Calculated properties

r2SCAN+rVV10 predicts that a Cl-for-S substitution (ClS) (site 3 of 3) in ordered W₀.₅Mo₀.₅S₀.₇₅Te₁.₂₅ (P3m1) (sublattice concentration 1/12) has an a-axis length of 3.403 angstrom, a cell parameter along the c axis of 27.02 angstrom, an average distance from the dopant site to its 3 nearest neighbors of 2.535 angstrom and a relative variation of the volume per atom of 0.107 %. DFT (r2SCAN) predicts that ordered Mg₀.₂₅Cd₀.₇₅Te(010) (Cm) (11.5 Å thick layer) has an E_surf of 0.3 J/m2. In the lab, undoped Mg2Si (antifluorite, Fm-3m) shows a band gap of 0.77 eV (0 K, indirect). MVS predicts that a Sb-for-Si substitution (SbSi) in antifluorite Mg₂Si (sublattice concentration 1/16) has a computed largest spacing between adjacent energy levels near the Fermi level of 0.584 eV and a computed HOMO-LUMO energy gap ΔE_HL of 0.000 eV. HSE06+D3 gives ordered MoS₁.₂₅Se₀.₅Te₀.₂₅ (Pm) an atomic volume of 19 Å3/atom. r2SCAN+D3(BJ) gives a Ta-for-Hf substitution (TaHf) (site 4 of 4) in ordered HfS₁.₅Se₀.₅ (P3m1) (sublattice concentration 1/12) an a-axis length of 3.635 angstrom, a cell parameter along the c axis of 23.86 angstrom, an average distance from the dopant site to its 6 nearest neighbors of 2.543 angstrom and a relative variation of the volume per atom of -1.304 %. DFT (PBEsol) gives Ga₃MoZr₄ (I4/mcm) a Debye temperature from elastic wave velocities of 333.4 K. HISS gives Mn substituting for Ge in Hf3Ge2 (P4/mbm) (1 in 12) (remark: doubtful) a total magnetic moment per cell of 3.099 Bohr magnetons. r2SCAN+SOC predicts that Ag₃Pt (R-3m) (remark: doubtful: it includes the strain energy of another functional's geometry) has an enthalpy of formation of 0.0 eV atom⁻¹.